crystal; symmetry; system; method; remark; result
isolated neutral O–Fe atom pair; -; lowest electronic state found, relative to the separated-atom limit; scalar-relativistic r²SCAN; not checked against measurements; "E_int at R = 0.9 Å 34.65 eV; E_int at R = 1 Å 18.51 eV; E_int at R = 1.1 Å 8.501 eV; E_int at R = 1.2 Å 1.860 eV; E_int at R = 1.3 Å -1.979 eV; E_int at R = 1.4 Å -3.988 eV"
zinc-blende AlAs; F-43m, no. 216; Sb atom occupying an Al lattice site, zero net charge; r²SCAN + T-matrix; not checked against measurements; frequency of resonant phonon scattering 1.4 THz
LaPd; Cmcm, no. 63; (011) single crystal, transport along [100], fully diffuse surface scattering (p = 0); r²SCAN + a Boltzmann size-effect model; "not checked against measurements; its bulk resistivity comes from a calculation that missed its lab check"; "295 K resistivity of a square nanowire, 5 nm × 5 nm cross-section 42.6 uOhm cm; 295 K resistivity of a square nanowire, 10 nm × 10 nm cross-section 32.7 uOhm cm; 295 K resistivity of a square nanowire, 20 nm × 20 nm cross-section 27.8 uOhm cm"
amorphous sp²-bonded BN; -; one N2 molecule, at one cell's lowest site, centred 2.74 Å from the nearest atom of the undisturbed glass, closest contact N to B 2.82 Å, at rest; r²SCAN+rVV10; "the glass is a bond-switching model; for the intact gas, which may also react with the glass"; "highest harmonic frequency of the guest (host atoms fixed) 2480 cm⁻¹; 2nd highest harmonic eigenfrequency of the guest with the glass immobilised 230 cm⁻¹; harmonic vibrational frequency of the guest's 3rd highest mode with the glass atoms frozen 170 cm⁻¹; guest harm. vib. freq. (4th highest, glass fixed) 120 cm⁻¹; guest harm. vib. freq. (5th highest, glass fixed) 110 cm⁻¹; guest harm. vib. freq. (6th highest, glass fixed) 60 cm⁻¹"
HfZrO4; Pc; Ge on Hf's site, polar orthorhombic phase, Hf and Zr in alternate (001) planes, charge -1, spin 1/2, about C1 symmetry, nucleus: Zr with 7 O at 2.06 to 2.29 Å, 3.45 Å from the atom with the most spin; HSE06; "this charge is never the stable one; the isotropic part is numerically unsure by about 3 MHz; the isotropic part lacks core polarization"; "⁹¹Zr principal hyperfine coupling constant of smallest magnitude -3.13 MHz; A(⁹¹Zr) principal value (middle in magnitude) -3.43 MHz; ⁹¹Zr principal hyperfine coupling constant of largest magnitude -5.37 MHz"
4H-SiC; -; complex formed by an interstitial O atom and a Cl atom occupying a C lattice site, lowest-energy configuration for each charge state; r2SCAN; "its two charges lie on unlike sites or axes; not checked against measurements"; "(3+/1+) CTL above the VBM 0.18 eV; pressure derivative of the (+3/+1) level position above the valence-band maximum -6 meV/GPa; d[E_C − ε(+3/+1)]/dP 8 meV/GPa"
bare (110) face of molybdenum; -; "reaction Mo(PhEt)2 → C16H19Mo* + H* (by C-H scission; Mo(PhEt)2 = bis(ethylbenzene)molybdenum) at a full inhibitor layer of pyridine (bound by pyridine → C5H4N* + ½ H2; 4.6 per nm²), less one molecule per cell,, surface cell area 1.54 nm²"; r²SCAN+rVV10; "not checked against measurements; a spectator ligand has slipped on or left its metal"; E_a from the adsorbed state 1.90 eV
IrOF4⁻(g) → IrOF3(g) + F⁻(g); -; -; ωB97M-V//ωB97X-D3(BJ); not checked against measurements; E_diss at 0 K 3.81 eV
CHC(O)CCO on Ir(211); -; -; rev-vdW-DF2; -; "net atoms-in-molecules (AIM) charge of the adsorbate -0.65 e; change in work function due to adsorption of one adsorbate per 1.09 nm² 0.66 eV; highest harmonic vibrational frequency of the adsorbate 2981 cm⁻¹"
RP-type layered perovskite Ca2TiO4; -; (001) layer, +2% equibiaxial strain, P42/ncm monodomain, Ruddlesden-Popper aristotype axes a ≤ b, constant-strain conditions at 0 K; LDA; the same calculation in r2SCAN+rVV10 missed its lab check; "large-signal ε_r (E ⊥ film plane, ±1 MV/cm) 17.3; out-of-plane ΔP at 1 MV/cm 1.44 μC/cm2; energy density ∫E dP on charging to 1 MV/cm along the surface normal 0.72 J/cm³"
rock-salt MgO; -; Pd atom occupying a Mg lattice site, lowest-energy configuration for each charge state; DD-r²SCAN; "the supercell may bias an open shell's anisotropy; not checked against measurements"; "minimum eigenvalue of the elastic dipole tensor P(q = +1), electron chemical potential at the VBM (positive for a defect that expands the host) 1.6 eV; middle of the three eigenvalues of the elastic dipole P, charge state q = +1, Fermi level pinned at the VBM, P > 0 for expansion 1.6 eV; most positive principal value of the elastic dipole tensor for charge state +1, Fermi level pinned at the VBM (positive for an expansive defect) 7.9 eV"
gas-phase dissociative electron attachment e⁻ + SnMe3(OSiH3) → SnMe2(OSiH3) + CH3⁻; -; -; PBE0-D3(BJ)//ωB97X-D3(BJ); not checked against measurements; 0 K thermochemical limit for the reaction 2.94 eV
H-terminated Si(110) (one H per surface Si atom); -; "etch step (*Si)(*SiH)SiF2 + HCl(g) → (*SiH)SiClF2 + *SiH (HCl breaking the Si-Si back bond; once the site has reacted with 1 HF), cell area 1.25 nm²"; HSE06-D3(BJ)//r²SCAN+rVV10; its k-points omit Γ, so the gap may be too wide; "calculated electronic gap of the starting thin slab model, counting surface states 2.49 eV; slab HOMO energy vs. vacuum before the reaction step -5.75 eV; lowest unoccupied orbital energy of the initial slab on the absolute vacuum scale -3.26 eV; calculated thin-slab energy gap at the reaction saddle point, taking surface states into account 2.20 eV; calculated post-reaction thin-slab bandgap (products adsorbed, surface states included) 2.55 eV"
Zr3Cu2Zn; Fd-3m, no. 227; crystal structure from r2SCAN; LAK + Boltzmann transport with a constant relaxation time; the same calculation in r2SCAN missed its lab check on Hall coefficients for a constant mean free path; weak-field ordinary Hall coefficient at 295 K -2.45 ×10⁻¹⁰ m³/C
amorphous multicomponent oxide with In, Ga and Zn cations in a mole ratio of 2:1:2; -; "O atom (bonded to 2 In, 1 Ga and 1 Zn; 3.39 Å from the defect) at an O vacancy holding one H (charge -1; as H on metal; the missing O was bonded to 1 In, 1 Ga and 2 Zn; nearest metals Ga at 1.5 Å, In at 1.9 Å, Zn at 2.2 Å, In at 3.0 Å and In at 3.6 Å)"; r2SCAN; "such values missed their lab check; a learned potential made the glass; metals trap two of the electrons, and in HSE06 such forms are almost never as stable as charge +1"; "¹⁷O quadrupolar coupling constant C_Q -1.59 MHz; electric field gradient asymmetry parameter 0.83"
La5Pb3P; P63/mcm, no. 193; crystal structure from r2SCAN; HSE06; "its Fermi surface is small, so slight doping could change this greatly; this method found a gap on its coarse mesh, which may be false"; "product of bulk resistivity and electron mean free path for current along a, with constant mean free path 379 ×10⁻¹⁶ Ω m²; c-axis ρ₀λ figure of merit in the constant-mean-free-path approximation 308 ×10⁻¹⁶ Ω m²; ρ_0λ from the directionally averaged conductivity in the constant-mean-free-path approximation 352 ×10⁻¹⁶ Ω m²"
gas-phase ion-pair formation e⁻ + dmap → (CH3)2NCH2C(O)CH3⁺ + H⁻ + e⁻; -; parent molecule: 1-dimethylamino-2-propoxyl radical; B2GP-PLYP-D3(BJ)//ωB97X-D3(BJ); not checked against measurements; 0 K thermochemical limit for the reaction 7.58 eV
PO* + * → O* + P* on Si-terminated NbSi2(10-12), with * a surface site; -; -; harmonic transition-state theory on r²SCAN+rVV10//rev-vdW-DF2; "the same calculation in rev-vdW-DF2 missed its lab check on barriers; the surface itself rearranges"; 300 °C reverse rate constant per site at unit coverages, log10(k/s⁻¹) -3.9
Sc(CH3NC(CH3)NCH2) adsorbed on Al/Sc-terminated Al3Sc(111); -; -; rev-vdW-DF2; this method missed its lab check; energy of formation from Sc(s), CH4(g), NH3(g) and H2(g) 2.66 eV
isolated neutral Ti–Sr atom pair; -; lowest electronic state found, unrestricted calculation; scalar-relativistic r²SCAN; -; difference between the numbers of majority- and minority-spin electrons at 2 Å 4
Σ5 (310)[001] symmetric tilt grain boundary in fcc Ag; -; tension ⊥ GB, T = 0 K, fixed lateral cell, 40-site bicrystal, min. width 4.1 Å, GB–GB distance 13 Å, E_cut 450 eV, ε vs. clean bicrystal length, tension > 0; PBEsol; not fully relaxed; normal component of stress at 15% extension 7.1 GPa
hydrogen interstitial (H_i) in the vicinity of the Si(001)–SiO2 interface (structural model 2); -; 7.3 Å into the Si from interface 1, bonded to 2 Si at charge +1, bonded to 1 Si at charge -1, Fermi level at the VBM of Si, against H2 molecules; HSE06; "one site in one model; its depth differs with its charge; not checked against measurements"; formation energy, charge state -1 2.45 eV
Si3N4; -; knocked-on nitrogen atom, beta-Si3N4 lattice, 182 atoms, 0 K, site with 3 Si nearest neighbours and on no triad axis, knock-on direction ca. 3° off [0001], at 34° to an outgoing bond vector, extrapolating to pass 0.1 Å from an N site after 2.9 Å, single run at recoil energy 20.6 eV; PBEsol on r²SCAN geometries; not checked against measurements; stored defect energy after relaxation 6.11 eV
gas-phase reaction HiPr-amd → CH3CH(CH3)NC(CH3)NC(CH3)CH3 + H2; -; HiPr-amd: N,N'-diisopropylacetamidine; PBE0-D3(BJ); the same calculation in ωB97M-V missed its lab check on main-group barriers; "one-step enthalpy of activation, 298 K 213.0 kJ mol⁻¹; activation entropy ΔS‡ at 298 K, 1 bar, one step -13 J/(mol K)"